Calculated properties

According to r2SCAN, CuBaSe2 (No. 64) has an E_form of -1.22 eV atom⁻¹. At the PBE level, BeB2H2 (No. 164) shows a net magnetization of 0.00 Bohr magnetons per atom. According to r2SCAN, ScWRe (Imma) has a transport spin polarisation Pt (negative for minority spin) of 0.0 %. At the r2SCAN+rVV10 level, LiAuCl2 (R-3m) shows an average volume per atom of 20.6 Å3/atom.